Within DFT-r2SCAN, Mg migration along the Σ5 (310)[001] symmetric tilt grain boundary in fcc Cu (remark: this method missed its lab check; may depend on the cell's width) is found to have an Em of the Mg interstitial/interstitialcy along [001] of 1.43 eV.